First-principles data

PBE predicts that ordered PdVGe0.5Si1.5 (#6) (remark: doubtful) has a mean density of states in a window of roughly ±0.2 eV centred on E_F of 0.337 states/eV per atom.
SevenNet-l3i5+D3(BJ) (machine-learned potential) predicts that HfSiC2 (R3m) (+3% biaxial strain in the (0001) plane, other dimensions held) has a strain-induced change in total energy of 27.02 meV atom⁻¹ and a half-trace of the in-plane stress tensor (compression negative) of 10.35 GPa.
PBE gives Sc3FeBC3 (#8) an avg. NN distance at the Fe site (4 neighbors) of 2.125 angstrom.
SevenNet-l3i5 (machine-learned potential) predicts that hafnium(IV) oxide (HfO2) (#60) has a heat of formation of -3.54 eV atom⁻¹. Experimentally, HfO2 (phase not stated) has a formation enthalpy of -1113.5 kJ/mol (298 K).
MACE-MPA-0 (machine-learned potential) predicts that RuNiGeSi (P4mm) has a wavenumber of the lowest-lying optical phonon at the Brillouin zone centre (negative if imaginary) of 84.56 cm^-1.
optB88-vdW predicts that Cd5ZnO6 (#187) has a volume of 15.4 Å³/atom.
PBE predicts that barium ferroniobate (Ba2FeNbO6) (#123) (+3% biaxial strain in the (001) plane, other dimensions held) has a mean density of states in a window of roughly ±0.2 eV centred on E_F of 0.227 states/eV per atom, a spin polarization ratio near the Fermi energy of -57.48 %, a largest on-site spin moment of 3.652 μB, a strain-induced change in total energy of 24.57 meV atom⁻¹ and a half-trace of the in-plane stress tensor (compression negative) of 9.120 GPa.
PBEsol predicts that a two-dimensional crystal of Sc2Se2Te has an ionization potential (IP) of 5.62 eV.
PBEsol gives WO3 (Pm-3m) (+1% biaxial strain in the (001) plane) a calculated energy band gap of 0.48 eV. When unstrained WO3 (P21/c) is measured, the band gap is 2.7 eV (indirect).
PBE+D3(BJ) gives demicheleite-(Br) (bismuth thiobromide) (#62) (-1.5% biaxial strain in the (100) plane) a longest Bi bond length in the first coordination shell of 3.033 angstrom and a strain perpendicular to the (100) plane of 1.283 %.
HSE06@PBE predicts that ordered Ga0.25Al0.75Sb0.5As0.5 (#6) has a calculated smallest direct gap of 0.999 eV.
r²SCAN gives AlGa2N3 (#9) a volume of 11.1 Å³/atom.
RPBE predicts that MnFeNi2 (#47) has a mean density of states in a window of roughly ±0.2 eV centred on E_F of 0.813 states/eV per atom, a spin polarization ratio near the Fermi energy of -47.98 % and a largest on-site spin moment of 3.283 μB.
LDA gives ordered Ba0.5Sr0.5HfO3 (#123) (P4/mmm order with 67% unlike pairs) a volume of 13.7 Å³/atom.
r²SCAN gives Zr2Nb3C2N3 (#160) (-1% biaxial strain in the (11-20) plane) a lattice parameter c of 38.60 angstrom, a crystallographic density D_x of 7.695 g/cm^3, a nearest-neighbor distance averaged over all atoms of 2.215 angstrom, a shortest bond length from Nb to its first coordination sphere of 2.180 angstrom, a longest Nb bond length in the first coordination shell of 2.306 angstrom and a strain perpendicular to the (11-20) plane of 0.665 %.
PBE+D3(BJ) predicts that Al8Te2Se3S3 (P3m1) has a calculated energy band gap of 0.43 eV.
r²SCAN predicts that skutterudite iridium triphosphide (#204) has a calculated smallest direct gap of 0.661 eV.
PBEsol gives BaZrGa6 (#123) a heat of formation of -0.27 eV atom⁻¹.
MACE-MPA-0 (machine-learned potential) predicts that TiCoAgAl (#99) (-2.4% biaxial strain in the (001) plane) (remark: without LO-TO splitting) has a highest optical phonon frequency at Γ of 292 cm^-1.
PBEsol predicts that HfMoN2 (#187) has a mean density of states in a window of roughly ±0.2 eV centred on E_F of 0.426 states/eV per atom and a ⟨v_F⟩ of 4.890 10⁵ m/s.
r²SCAN gives Pt6GeSi2 (#174) (-1% uniaxial strain along [0001]) a mean transverse normal strain of 0.371 %.
r2SCAN+rVV10 gives ordered W0.5Mo0.5SeTe (#11) (+1.6% biaxial strain in the (001) plane) a mean density of states in a window of roughly ±0.4 eV centred on E_F of 0.279 states/eV per atom.
PBEsol predicts that aluminium (Al) has a N(E_F) of 0.410 states/eV per atom and a ⟨v_F⟩ of 14.32 10⁵ m/s.
PBEsol predicts that CsVO2 (#123) (remark: not the ground state) has a net magnetic moment μ of 0.65 μ_B/atom.